According to DFT-PBEsol, Sc4TiN4 (No. 87) has a V/N of 12.0 Å³/atom.

At the PET-MAD-S 1.6 (machine-learned potential) level, ordered Zr0.75Ti0.25VGe (No. 107) shows a V/N of 16.5 Å³/atom.

At the DFT-PBEsol level, CsRbK2I4 (P2/m) (at 1 GPa) shows a V/N of 44.1 Å³/atom.

According to MACE-MPA-0 (machine-learned potential), ordered Sn0.5Ge0.5S0.5Te0.5 (No. 160) (+0.8% (0001) biaxial strain) has a V/N of 27.6 Å³/atom.